Hf2Pd9Al (P4/mmm) by r²SCAN => computed E_g (with SOC) 0.00 eV
Nb8Au (I4/mmm) by r²SCAN => computed E_g (with SOC) 0.00 eV
TiIrPdAl (F-43m) by r²SCAN => computed E_g (with SOC) 0.00 eV
Na2HgPb (#216) by HSE06 => computed E_g (with SOC) 0.00 eV
Mg14BiSb (#187) by r²SCAN => computed E_g (with SOC) 0.00 eV
Ca5YbO6 (#12) by r²SCAN => computed E_g (with SOC) 0.00 eV
Y4SnBi2 (I-42d) by r2SCAN+rVV10 => computed E_g (with SOC) 0.00 eV
Sn2Te2Se (#166) by HSE06 => computed E_g (with SOC) 0.00 eV
Tl2MnInO6 (P1) by r²SCAN => computed E_g (with SOC) 0.00 eV
ScMgPtGa (F-43m) by r²SCAN => computed E_g (with SOC) 0.00 eV
Cu6Au3Ge (#11) by r²SCAN => computed E_g (with SOC) 0.00 eV
Hf2FeCoIr2Ga2 (#115) by r²SCAN => computed E_g (with SOC) 0.00 eV
BaMg5Sn2 (#71) by r²SCAN => computed E_g (with SOC) 0.00 eV
NiSiTe (#29) by HSE06 => computed E_g (with SOC) 0.00 eV
CuRh2Te4 (#227) by HSE06 => computed E_g (with SOC) 0.00 eV
Zn2InSb2 (#139) by r2SCAN+rVV10 => computed E_g (with SOC) 0.00 eV
Pd2PtBi2 (R-3m) by HSE06 => computed E_g (with SOC) 0.00 eV
BaYTl2 (P4/mmm) by r²SCAN => computed E_g (with SOC) 0.00 eV
NiPt (C2/m) by r²SCAN => computed E_g (with SOC) 0.00 eV [experiment: Pt0.5Ni0.5 (alloy, disordered fcc, Fm-3m): band gap 0 eV (a metal, no gap)]
Cr2CoPt8 (C2/m) by r²SCAN => computed E_g (with SOC) 0.00 eV
YMgInGe2 (#156) by HSE06 => computed E_g (with SOC) 0.00 eV
InSn2Se4 (I-42d) by HSE06 => computed E_g (with SOC) 0.00 eV
Ag7SnSe6 (#146) by r²SCAN => computed E_g (with SOC) 0.00 eV
Sc2Ni3IrSn4 (#115) by r²SCAN => computed E_g (with SOC) 0.00 eV
Pd3VTe4 (#160) by r2SCAN+rVV10 => computed E_g (with SOC) 0.00 eV
Ca2Pd3Sb (R-3m) by r²SCAN => computed E_g (with SOC) 0.00 eV
Hf2VAl (#123) by r²SCAN => computed E_g (with SOC) 0.00 eV
K2TlCu2Cl7 (#139) by HSE06 => computed E_g (with SOC) 0.00 eV
Sc8GeAs3Te4 (R-3m) by r²SCAN => computed E_g (with SOC) 0.00 eV
BaAu2AsSe4 (#23) by r2SCAN+rVV10 => computed E_g (with SOC) 0.00 eV
Cu3Bi (#221) by HSE06 => computed E_g (with SOC) 0.00 eV
MgInBi (#62) by HSE06 => computed E_g (with SOC) 0.00 eV